Simulation summary

compound & symmetry & case & functional & remark & result \\
\hline
monoclinic hafnium oxide & - & interstitial tantalum atom (Ta_i), most stable geometry for each charge state & DFT (r2SCAN) & not checked against measurements & defect relaxation volume for q = 0 14.4 Å3 \\
boron nitride (BN) & #216 & beryllium–vacancy complex (BeB–VB), most stable geometry for each charge state & DD-r2SCAN & the pair may not be bound; not checked against measurements & relaxation volume for q = -2, E_F at the VBM 4.9 Å3; V_rel (q = -2, E_F = CBM) 3.7 Å3; biaxial strain coefficient of the defect formation energy ((001) plane, tensile positive), lowest value over all orientations, charge state -2, Fermi energy at the valence-band edge -241 meV/%; maximum dE_f/dε over defect orientations for biaxial tensile strain in the (001) plane, q = -2, E_F at the VBM -149 meV/%; dE_f/dε for uniaxial stress ∥ [110] (ε > 0 in tension, q = -2, E_F = E_VBM, min. over orientations) -164 meV/%; upper limit over orientations of the formation energy vs. tensile strain slope, uniaxial stress along [110], charge -2, Fermi energy at the valence band edge -55 meV/% \\
bixbyite indium oxide & - & fluorine–gallium complex (FO–GaIn), most stable geometry for each charge state & hybrid DFT (HSE06) & not checked against measurements & relaxation volume for q = +1, E_F at the VBM -6.1 Å3; V_rel (q = +1, E_F = CBM) -0.1 Å3; biaxial strain coefficient of the defect formation energy ((001) plane, tensile positive), lowest value over all orientations, charge state +1, Fermi energy at the valence-band edge 56 meV/%; maximum dE_f/dε over defect orientations for biaxial tensile strain in the (001) plane, q = +1, E_F at the VBM 73 meV/%; dE_f/dε for uniaxial stress ∥ [110] (ε > 0 in tension, q = +1, E_F = E_VBM, min. over orientations) 13 meV/%; upper limit over orientations of the formation energy vs. tensile strain slope, uniaxial stress along [110], charge +1, Fermi energy at the valence band edge 31 meV/% \\
HfZrO4 & Pc & C on O's site next to Ga on Hf's site, an ordered alloy, in its lowest form at each charge & DFT (r2SCAN) & not checked against measurements & relaxation volume for q = +3, E_F at the VBM 7.8 Å3; V_rel (q = +3, E_F = CBM) 14.1 Å3; rate of change of the formation energy with equibiaxial tensile strain in (001), charge +3, Fermi level at the top of the valence band -243 meV/%; rate of change of formation energy with axial tensile strain, stress applied along [100] only, charge +3, electron chemical potential at the valence band maximum -197 meV/% \\
cobalt monosilicide (CoSi) & #198 & interstitial boron atom (B_i), ground-state configuration, B adjacent to 3 Si and 4 Co & DFT (r2SCAN) & rough, from a coarse k-mesh & relaxation volume ΔV_rel 8.1 Å3 \\
zincite (zinc oxide) & - & silver–hydrogen complex (Ag_Zn–H_i), most stable geometry for each charge state & DFT (r2SCAN) & not checked against measurements & relaxation volume for q = +1, E_F at the VBM 13.2 Å3; V_rel (q = +1, E_F = CBM) 14.9 Å3; rate of change of the formation energy with equibiaxial tensile strain in (001), charge +1, Fermi level at the top of the valence band -203 meV/%; dE_f/dε for uniaxial stress ∥ [100] (ε > 0 in tension, q = +1, E_F = E_VBM, min. over orientations) -69 meV/%; upper limit over orientations of the formation energy vs. tensile strain slope, uniaxial stress along [100], charge +1, Fermi energy at the valence band edge -46 meV/% \\
germanium-I & - & phosphorus–vacancy pair (PGe–VGe), most stable geometry for each charge state & DFT (r2SCAN) & - & relaxation volume for q = -2, E_F at the VBM -20.2 Å3; V_rel (q = -2, E_F = CBM) -35.2 Å3; biaxial strain coefficient of the defect formation energy ((001) plane, tensile positive), lowest value over all orientations, charge state -2, Fermi energy at the valence-band edge 98 meV/%; maximum dE_f/dε over defect orientations for biaxial tensile strain in the (001) plane, q = -2, E_F at the VBM 158 meV/%; dE_f/dε for uniaxial stress ∥ [110] (ε > 0 in tension, q = -2, E_F = E_VBM, min. over orientations) 18 meV/%; upper limit over orientations of the formation energy vs. tensile strain slope, uniaxial stress along [110], charge -2, Fermi energy at the valence band edge 137 meV/% \\
wurtzite GaN & P63mc & Mn on Ga's site next to Si on Ga's site, in its lowest form at each charge & hybrid DFT (HSE06) & not checked against measurements & defect relaxation volume for q = 0 -1.4 Å3; slope of the defect formation energy versus biaxial strain in the (001) plane (tensile positive) for charge state 0 35 meV/%; strain coefficient of the formation energy for uniaxial stress along [100], tension positive, charge state q = 0 12 meV/% \\
4H-SiC & P63mc & Cl on C's site next to a vacancy of Si, in its lowest form at each charge & DD-r2SCAN & not checked against measurements & relaxation volume for q = -1, E_F at the VBM 7.9 Å3; V_rel (q = -1, E_F = CBM) 7.5 Å3; rate of change of the formation energy with equibiaxial tensile strain in (001), charge -1, Fermi level at the top of the valence band -159 meV/%; dE_f/dε for uniaxial stress ∥ [100] (ε > 0 in tension, q = -1, E_F = E_VBM, min. over orientations) -113 meV/%; upper limit over orientations of the formation energy vs. tensile strain slope, uniaxial stress along [100], charge -1, Fermi energy at the valence band edge -38 meV/% \\
hafnon (hafnium silicate) & - & aluminum–titanium complex (AlSi–TiHf), most stable geometry for each charge state & hybrid DFT (HSE06) & not checked against measurements & relaxation volume for q = -1, E_F at the VBM -1.8 Å3; V_rel (q = -1, E_F = CBM) -5.7 Å3; rate of change of the formation energy with equibiaxial tensile strain in (001), charge -1, Fermi level at the top of the valence band 125 meV/%; dE_f/dε for uniaxial stress ∥ [100] (ε > 0 in tension, q = -1, E_F = E_VBM, min. over orientations) 57 meV/%; upper limit over orientations of the formation energy vs. tensile strain slope, uniaxial stress along [100], charge -1, Fermi energy at the valence band edge 62 meV/% \\
MoN & Pnma & interstitial S, another low site, S takes a site of N and pushes that atom out, S next to 6 Mo and 7 N, host N displaced off the lattice sites, 0.08 Å from the nearest ideal N site & DFT (r2SCAN) & rough, from a coarse k-mesh & relaxation volume ΔV_rel 20.1 Å3 \\
α-alumina & #167 & yttrium–zinc complex (YAl–ZnAl), most stable geometry for each charge state & DD-r2SCAN & not checked against measurements & relaxation volume for q = -1, E_F at the VBM 19.2 Å3; V_rel (q = -1, E_F = CBM) 11.1 Å3; rate of change of the formation energy with equibiaxial tensile strain in (001), charge -1, Fermi level at the top of the valence band -686 meV/%; dE_f/dε for uniaxial stress ∥ [100] (ε > 0 in tension, q = -1, E_F = E_VBM, min. over orientations) -263 meV/%; upper limit over orientations of the formation energy vs. tensile strain slope, uniaxial stress along [100], charge -1, Fermi energy at the valence band edge -220 meV/% \\
sphalerite (zinc sulfide) & - & nickel incorporated on the zinc sublattice (NiZn), most stable geometry for each charge state & DFT (r2SCAN) & not checked against measurements & relaxation volume for q = -1, E_F at the VBM -5.9 Å3; V_rel (q = -1, E_F = CBM) -15.3 Å3; rate of change of the formation energy with equibiaxial tensile strain in (001), charge -1, Fermi level at the top of the valence band 23 meV/%; dE_f/dε for uniaxial stress ∥ [110] (ε > 0 in tension, q = -1, E_F = E_VBM, min. over orientations) 5 meV/%; upper limit over orientations of the formation energy vs. tensile strain slope, uniaxial stress along [110], charge -1, Fermi energy at the valence band edge 19 meV/% \\
rhombohedral lanthanum aluminate & - & interstitial vanadium atom, lowest-energy structure on the migration pathway & DFT-PBEsol & rough, as the host's stress is far from linear; a rival form or path lies close; not checked against measurements & relaxation volume for q = +2, E_F at the VBM 18.7 Å3; V_rel (q = +2, E_F = CBM) 16.4 Å3 \\
divanadium nitride (V2N) & #162 & interstitial fluorine atom (F_i), ground-state configuration, F adjacent to 6 V and 8 N & DFT (r2SCAN) & rough, from a coarse k-mesh & relaxation volume ΔV_rel 5.5 Å3 \\
w-aluminum nitride & - & germanium–titanium complex (GeAl–TiAl), most stable geometry for each charge state & DFT (r2SCAN) & the pair may not be bound; not checked against measurements & relaxation volume for q = +2, E_F at the VBM 4.3 Å3; V_rel (q = +2, E_F = CBM) 17.8 Å3; rate of change of the formation energy with equibiaxial tensile strain in (001), charge +2, Fermi level at the top of the valence band 88 meV/%; dE_f/dε for uniaxial stress ∥ [100] (ε > 0 in tension, q = +2, E_F = E_VBM, min. over orientations) 25 meV/%; upper limit over orientations of the formation energy vs. tensile strain slope, uniaxial stress along [100], charge +2, Fermi energy at the valence band edge 36 meV/% \\